With RPBE//rev-vdW-DF2, we obtain for the reaction Ti(N(CH3)2)2Cl2* → Ti(CH3NCH2)(N(CH3)2)Cl2* + H* on Al-terminated γ-TiAl(110) precovered with 3.7 N(CH3)2 per nm² (cell cross-section 1.37 nm^2) (remark: may include the slab's own magnetism; the program warned about an electronic state; no saddle was found on the path; it binds differently on the clean surface) an E_top − E_top(clean surface) for the proposed reaction path, both vs. gas phase of 1.14 eV. Calculations on the reaction Cu* + 2 Cl* + H2O(g) → Cu vacancy + CuCl(OH)(g) + HCl(g) at a top Cu atom (originally bonded to 4 Cl) on CuCl2 surface with (001) orientation (1.67 nm^2 surface supercell) with HSE06-D3(BJ)//r2SCAN+rVV10 (remark: r2SCAN+rVV10 missed its lab check on which materials etch; a lower magnetic state may exist; its electronic state is in doubt) yield an overall reaction energy, normalised to the number of atoms removed of 4.53 eV. With r2SCAN-D4//ωB97X-D3(BJ), we obtain for the formation of Ru(SiCl2F)F4 from RuF5 and SiCl2 via gas-phase insertion (remark: the same calculation in ωB97M-V missed its lab check on transition metals' reaction enthalpies; a species has a lower, rearranged form) an enthalpy of reaction at 298 K of -410.5 kJ/mol. With DFT-HSE06, we obtain for Ca on the Y site complexed with Ca on the Y site in cubic Y2O3 in Ia-3 (charge -1, spin 1/2, on the Y site with 6 O at a mean 2.28 Å and the Y site with 6 O at a mean 2.28 Å, about C1 symmetry, nucleus: Y with 6 O at 2.23 to 2.32 Å, 2.32 Å from the atom with the most spin) (remark: this charge is never the stable one; the isotropic part lacks core polarization) an isotropic part of the ⁸⁹Y hyperfine tensor of 7.25 MHz and an axial component b of the ⁸⁹Y hyperfine tensor (where A∥ = a + 2b) of -0.15 MHz. Calculations on an O atom (bonded to 1 In and 2 Ga; 3.43 Å from the defect) at an O vacancy (charge +2; the missing O was bonded to 1 In, 2 Ga and 1 Zn; nearest metals Ga at 1.9 Å, Zn at 2.2 Å, In at 2.3 Å, Ga at 2.4 Å and Ga at 3.5 Å) in amorphous In-Ga-Zn oxide (In:Ga:Zn = 1:4:1) with DFT-r2SCAN (remark: not checked against measurements; a learned potential made the glass; includes a lasting rearrangement of the glass; without the cell's charged background, about 0.2 eV higher per unit of positive charge; with the core hole its sign may differ) yield an O 1s XPS binding energy shift (initial-state approximation) referenced to the mean of all O sites in the defect-free film of 0.19 eV and an initial-state contribution to the O 1s binding energy shift, referenced to the same atom with no defect present of 0.16 eV. Calculations on gaseous HCNH (name: iminomethyl radical) with G0W0@ωB97X-D3(BJ)//ωB97X-D3(BJ) (remark: not checked against measurements) yield a binding energy of occupied level 1, counted from the highest, with levels of like energy grouped of 8.9 eV, a binding energy of occupied level 2, counted from the highest, with levels of like energy grouped of 12.9 eV, a binding energy of occupied level 3, counted from the highest, with levels of like energy grouped of 13.1 eV, a binding energy of occupied level 4, counted from the highest, with levels of like energy grouped of 14.5 eV, a binding energy of occupied level 5, counted from the highest, with levels of like energy grouped of 16.5 eV and a binding energy of occupied level 6, counted from the highest, with levels of like energy grouped of 17.1 eV. With DFT-PBEsol, we obtain for W5Si3 in I4/mcm (W5Si3-type phase, stretched in the [100] direction under uniaxial stress conditions) (remark: not checked against measurements) an ε_eng at peak tensile stress of 17.5 %. With HSE06 on r2SCAN+rVV10 geometries, we obtain for polar Pca2₁ ZrO2 containing Lu on 6.25% of cation sites together with compensating O-site vacancies on 1.56% of O sites (epitaxial constraint: polar phase (001), biaxial strain -2%, orientation of lowest energy for this phase, 1 SQS, Zr30Lu2O63) (remark: not checked against measurements) a total energy difference with respect to the Pca2_1 ferroelectric film of -22.6 meV per formula unit. Calculations on the gas-phase adduct of In(OH)Cl2 with H2O preceding protonolysis to In(OH)2Cl and HCl (spin-zero state) with ωB97M-V//ωB97X-D3(BJ) (remark: not checked against measurements) yield a H(298 K) − ΣH(free reactants, 298 K) of -77.9 kJ/mol. With HSE06 on r2SCAN geometries, we obtain for an In atom (with a share of the trapped electrons; neighbours O at 2.07, 2.18, 2.20, 2.37 and 2.37 Å; nearest metal In at 2.83 Å; 2.79 Å from the defect) at interstitial H (charge -1; as a hydroxyl; nearest metals Zn at 2.5 Å, Zn at 2.6 Å, In at 2.8 Å, Ga at 2.9 Å and Zn at 3.1 Å) in low-density amorphous InGaZnO4 (5.24 g/cm³) (remark: such values missed their lab check, which had only other elements; a learned potential made the glass; the structure isn't a minimum in HSE06; metals trap two of the electrons, and in HSE06 such forms are almost never as stable as charge +1) a ¹¹⁵In quadrupolar coupling constant C_Q of -211 MHz and an EFG asymmetry parameter η of 0.33. Calculations on a N-site vacancy complexed with Ga on the Al site in wurtzite AlN (charge +2, spin 1/2, about Cs symmetry, nucleus: Al with 3 N at 1.83 to 1.84 Å, 3.39 Å from the atom with the most spin, mean of 2 alike) with DFT-HSE06 (remark: the isotropic part lacks core polarization) yield an isotropic ²⁷Al HFCC of 40.2 MHz and a ²⁷Al dipolar hyperfine coupling b (A∥ = a_iso + 2b) of 10.8 MHz. With DFT-r2SCAN, we obtain for O-site C with added H close to the a-SiO2/a-InGaZnO4 interface (at a depth of 1.2 Å in amorphous SiO2 from interface 1) (remark: one site in one model; a metastable level in HSE06; its depth differs with its charge; the same calculation in HSE06 missed its lab check) a trap energy ET − EV for the +1/0 transition, with respect to the a-InGaZnO4 valence band of 0.94 eV. With optB88-vdW//rev-vdW-DF2, we obtain for atomic O on CH2CHCH2-precovered Ru(0001) (2.9 CH2CHCH2/nm²) (cell cross-section 1.02 nm^2) (remark: the same calculation in rev-vdW-DF2 missed its lab check on clean surfaces) a reaction energy of formation from gaseous H2O and gaseous H2 of -0.78 eV and a shift in adsorption energy vs. the clean surface (positive if weaker) of -0.10 eV. With RPBE, we obtain for interstitial F in the coincidence interface between Ta-terminated WC-type TaN(0001) and Si-terminated NiSi2(111) (interfacial solute density of one atom per 0.88 nm², 7:12 surface cells in coincidence at 10.9°, TaN side strained by -1% and -1%) (remark: the same calculation in r2SCAN missed its lab check; an idealized interface, with no sites tried inside the TaN; the conductor would break within itself first) a Rice-Wang embrittlement energy per solute atom, signed negative for embrittlers and positive for cohesion enhancers, solute ending up on the TaN fracture surface of -2.72 eV. Calculations on Si3Ge (P-4m2) with Tl on 2.08% of the Si sites (7.5×10²⁰ cm⁻³) (ordered alloy, periodic array of neutral dopants, site beside 2 Si and 2 Ge, at the undoped r2SCAN lattice, site symmetry mm2, no spin-orbit coupling) with TASK on r2SCAN geometries (remark: the same calculation in HSE06 missed its lab check; another form is close in energy, and other methods may prefer it) yield a calculated host band gap change from the same number of free holes alone (jellium countercharge, no dopant atoms) of 0.017 eV, an optical mass of the pristine host at the same hole density with compensating jellium of 0.316 m_0 and a bare plasma energy of the undoped host with the same number of holes in jellium of 1.81 eV. Calculations on the etch step (*Ge)SiH2Cl + HF(g) + H2O(g) → *GeH + H2O(g) + SiH2ClF(g) (HF breaking the last Si-Ge back bond, with H2O as the proton's relay) on (111) surface of germanium with every outermost atom terminated by a single hydrogen atom (supercell cross-section 1.25 nm²) with rev-vdW-DF2//r2SCAN+rVV10 (remark: r2SCAN+rVV10 missed its lab check on barriers) yield an activation energy from the adsorbed state of 0.81 eV, an ETS (relative to separated reactants) of 0.06 eV and a reverse barrier from the adsorbed products of 1.29 eV. Calculations on a surface O atom (bonded to H and 3 Hf; donating an H bond to Cl; 1.1 Å below the adsorbate-free surface's top heavy atom) beside reacted SiMeCl3 (split into CH3Cl2Si (on Hf and O) and Cl (on Hf)) on hydroxylated (-111) surface of monoclinic HfO2 with 2.3 terminal and 2.3 bridging OH groups per nm² (surface coverage 0.76 nm⁻²) with HSE06 ΔSCF on r2SCAN+rVV10 geometries (remark: its lab check passed, but had no case like this; other products may be lower) yield an O 1s BE (vs. E_vac of the adsorbate-free surface, one-point calibration to experiment) of 536.89 eV and an O 1s binding energy shift relative to the substrate peak of 1.70 eV. With rev-vdW-DF2, we obtain for the reaction Al(CH3)3* → Al(CH3)2* + CH3* on Al/Ir-terminated IrAl(110) precovered with 2.9 CH2CHCH2 per nm² (1.02 nm² cell) (remark: this method puts whole depositions too far uphill; a bond is so stretched that an adsorbate may be little more than its pieces; an adsorbed state may be short-lived; it may split as it lands) a ΔE_rxn (species adsorbed separately) of -0.57 eV. Calculations on a Zn atom (bonded to 4 O; to 5 O without the defect; 2.37 Å from the defect) at an O vacancy (charge 0; the missing O was bonded to 2 In, 1 Ga and 1 Zn; nearest metals In at 1.9 Å, Ga at 2.2 Å, Zn at 2.4 Å, In at 2.8 Å and Ga at 3.5 Å) in amorphous oxide with a metal composition of In:Ga:Zn = 2:3:1 with DFT-r2SCAN (remark: such values missed their lab check; a learned potential made the glass) yield a QCC C_Q for Zn-67 of 32.0 MHz and an EFG asymmetry parameter η of 0.52. Calculations on the second transition state in the aqueous cleavage of the Si-O bond of SiH2(SiH3)-OH (a cluster model of silicon) by acid hydrolysis with H3O⁺ (3 further explicit waters, etchant at 1 mol/L, associative path; at this point: Si-O breaks and H transfer) with B3LYP-D4/C-PCM yield an internuclear distance of the scissile Si–O bond to the leaving group of 2.567 Å and an abs(ν_imag) of 381 cm⁻¹. Calculations on an O atom (bonded to 1 In and 2 Zn; 3.90 Å from the defect) at interstitial H (charge +1; as a hydroxyl; nearest metals Ga at 2.5 Å, Zn at 2.6 Å, Ga at 2.7 Å, In at 2.7 Å and In at 2.8 Å) in amorphous oxide with a metal composition of In:Ga:Zn = 1:1:2 with DFT-r2SCAN (remark: such values missed their lab check; a learned potential made the glass; includes a lasting rearrangement of the glass) yield a nuclear quadrupole coupling constant C_Q of ¹⁷O of 5.27 MHz and an EFG asymmetry parameter η of 0.29. With DFT-r2SCAN, we obtain for an O atom (bonded to 3 In and 1 Zn; 3.35 Å from the defect) at an O vacancy (charge +2; the missing O was bonded to 2 In and 1 Zn; nearest metals In at 2.4 Å, Zn at 2.6 Å, In at 2.8 Å, In at 3.0 Å and In at 3.1 Å) in In-Zn-O in the amorphous phase (In:Zn at. ratio 2:1) (remark: such values missed their lab check; a learned potential made the glass; the sign means little, as η is near 1) a nuclear quadrupole coupling constant C_Q of ¹⁷O of 3.49 MHz and an EFG asymmetry parameter η of 0.92. With DFT-r2SCAN, we obtain for interstitial hydrogen near the interface between amorphous La2O3 and the underlying amorphous HfO2 (depth 2.6 Å from interface 1 into amorphous HfO2, bonded to 1 O (charge +1), to 1 Hf + 2 La (charge -1), EF at VBM(a-La2O3), relative to gas-phase H2 molecules) (remark: one site in one model; the H stays a proton, with its electrons on the stack's own atoms; a charge may be bound only by the small cell; not checked against measurements) a formation energy of the defect with charge q = 0 of 1.76 eV. Calculations on Co substituting for Ru at the coincidence interface of RuAl(110) with O-terminated α-quartz SiO2(0001) (one solute atom per 1.26 nm², matched at 10:6 surface cells, rotated by 0°, SiO2 strained by 1.1% and -1%) with RPBE (remark: not checked against measurements; an idealized interface, with no sites tried inside the SiO2; the partner has distorted; the host has moments that may be an artifact; the interface was relaxed in a higher electronic state) yield a lowest segregation energy, referenced to a substitutional site in bulk RuAl (negative values favour segregation) of -0.65 eV.